Simulation summary

Crystal, Space group, Functional, N(E) within ~0.4 eV of E_F [states/eV per atom]
WC-type ZrSe, #187, DFT-LDA, 0.211